DFT results

| compound | case | functional | remark | isotropic ¹¹⁹Sn hyperfine coupling constant A_iso [MHz] | A_dip(¹¹⁹Sn) (A∥ = A_iso + 2A_dip) [MHz] |
|---|---|---|---|---|---|
| tetragonal rutile O2Sn | substitutional Hg impurity at the Sn site, charge -1, spin 1/2, about C2h symmetry, nucleus: Sn with 6 O at 2.05 to 2.07 Å, 6.73 Å from the atom with the most spin, mean of 2 alike | PBEsol on HSE06 geometries | the isotropic part lacks core polarization | -57.9 | -3.39 |